{"compound": "monoclinic Ba-Pd-Au compound Ba12Pd5Au", "space_group": "C2/m", "method": "r2SCAN+rVV10", "DOS at E_F with SOC [per eV per atom]": 0.60}
{"compound": "cubic AuIr2Te4 (gold iridium telluride)", "space_group": "Fd-3m", "method": "r2SCAN+rVV10", "DOS at E_F with SOC [per eV per atom]": 0.34}
{"compound": "orthorhombic LaAu4Ge (lanthanum gold germanide)", "space_group": "Cmcm", "method": "DFT-r2SCAN", "DOS at E_F with SOC [per eV per atom]": 0.32}
{"compound": "tetragonal GdPtSi (gadolinium platinum silicide)", "space_group": "I4_1md", "method": "DFT-r2SCAN", "DOS at E_F with SOC [per eV per atom]": 0.53}
{"compound": "monoclinic BaSrSb4 (barium strontium antimonide)", "space_group": "Pm", "method": "r2SCAN+rVV10", "DOS at E_F with SOC [per eV per atom]": 0.07}
{"compound": "tetragonal W-Ni-Cu compound WNi6Cu", "space_group": "P4/mmm", "method": "DFT-r2SCAN", "DOS at E_F with SOC [per eV per atom]": 0.60, "cohesive energy with SOC [eV per atom]": 4.88}
{"compound": "orthorhombic Y-Ru-Pt compound Y5RuPt2", "space_group": "Pbam", "method": "DFT-r2SCAN", "DOS at E_F with SOC [per eV per atom]": 0.59, "cohesive energy with SOC [eV per atom]": 5.41}
{"compound": "cubic NaCeIrH6 (sodium cerium iridium hydride)", "space_group": "F-43m", "method": "DFT-r2SCAN", "DOS at E_F with SOC [per eV per atom]": 0.39}
{"compound": "La2AuIn", "space_group": "Fm-3m", "method": "DFT-r2SCAN", "DOS at E_F with SOC [per eV per atom]": 0.66}
{"compound": "tetragonal Ta-Mn-Pt compound Ta4MnPt5", "space_group": "P4/mmm", "method": "DFT-r2SCAN", "DOS at E_F with SOC [per eV per atom]": 0.37, "cohesive energy with SOC [eV per atom]": 6.60}
{"compound": "monoclinic Sr-Ag-Sn compound Sr3Ag3Sn", "space_group": "C2/m", "method": "DFT-r2SCAN", "DOS at E_F with SOC [per eV per atom]": 0.44}
{"compound": "monoclinic Sr-Rh-Bi compound Sr3RhBi3", "space_group": "C2/m", "method": "r2SCAN+rVV10", "DOS at E_F with SOC [per eV per atom]": 0.54}
{"compound": "tetragonal Ti-Ta-In compound TiTaIn2", "space_group": "P4/mmm", "method": "DFT-r2SCAN", "DOS at E_F with SOC [per eV per atom]": 0.45}
{"compound": "tetragonal Nb-Pd-Bi compound NbPdBi", "space_group": "I4/mmm", "method": "DFT-r2SCAN", "DOS at E_F with SOC [per eV per atom]": 0.80}
{"compound": "monoclinic La-Au-Al compound LaAu2Al3", "space_group": "C2/m", "method": "DFT-r2SCAN", "DOS at E_F with SOC [per eV per atom]": 0.33}
{"compound": "monoclinic Mg-In-Bi compound Mg4In7Bi", "space_group": "C2/m", "method": "DFT-r2SCAN", "DOS at E_F with SOC [per eV per atom]": 0.37}
{"compound": "orthorhombic Hf-Zr compound HfZr5", "space_group": "Cmmm", "method": "DFT-r2SCAN", "DOS at E_F with SOC [per eV per atom]": 1.44, "cohesive energy with SOC [eV per atom]": 5.59}
{"compound": "triclinic Hf-Pd-Au compound HfPd7Au4", "space_group": "P-1", "method": "DFT-r2SCAN", "DOS at E_F with SOC [per eV per atom]": 0.36}
{"compound": "tetragonal K2AcRu2O7 (potassium actinium ruthenium oxide)", "space_group": "I4/mmm", "method": "DFT-r2SCAN", "DOS at E_F with SOC [per eV per atom]": 0.11}
{"compound": "YAgInSn", "space_group": "Pmmm", "method": "DFT-r2SCAN", "DOS at E_F with SOC [per eV per atom]": 0.31}
{"compound": "HfZr5Ru6", "space_group": "Immm", "method": "DFT-r2SCAN", "DOS at E_F with SOC [per eV per atom]": 0.22, "cohesive energy with SOC [eV per atom]": 6.63}
{"compound": "orthorhombic Hf-Nb-Mo compound HfNbMo6", "space_group": "Amm2", "method": "DFT-r2SCAN", "DOS at E_F with SOC [per eV per atom]": 0.54}
{"compound": "orthorhombic Mg-Rh-Au compound Mg5RhAu2", "space_group": "Pbam", "method": "DFT-r2SCAN", "DOS at E_F with SOC [per eV per atom]": 0.28}
{"compound": "tetragonal Mn-Co-Pt compound Mn3CoPt12", "space_group": "P4/mmm", "method": "DFT-r2SCAN", "DOS at E_F with SOC [per eV per atom]": 0.78, "cohesive energy with SOC [eV per atom]": 5.15}